First-principles data

Calculations on MgCd4S2Te3 (11-20) [No. 160] (film thickness 4.4 Å) with DFT-r2SCAN yield an electron affinity of 3.3 eV.

Calculations on GaAs (100) [No. 136] (film thickness 17.3 Å) with DFT (LDA) yield an electron affinity of 4.3 eV. Experiment gives GaAs (F-43m) an electron affinity of 4 eV (single crystal, (100) face, photoemission yield spectroscopy).

With TM, we obtain for Rb2GeBr2I2 (100) [No. 139] (film thickness 13.6 Å) an electron affinity of 3.5 eV.

With r²SCAN+D3(BJ), we obtain for the (100) surface of MgCd4Se5 [I-4] (4.8 Å film) an electron affinity of 4.2 eV.